Crystal	Symmetry	Case	Functional	Remark	Result
LuNi4Ga2Al	R-3m	+0.5% biaxial strain in the (10-10) plane	DFT-r2SCAN	-	N(E) within ~0.2 eV of EF 0.444 states/eV per atom; elastic strain energy 0.392 meV atom⁻¹; ⟨σ∥⟩ (tension positive) 0.942 GPa
tetragonal NiCo2W	P4/mmm	under uniaxial strain of +2.4% in the [001] direction, other dimensions fixed	BLYP	doubtful: the average over energy may be far from the value at the Fermi level itself, and can even change the other way	N(E) within ~0.2 eV of EF 0.560 states/eV per atom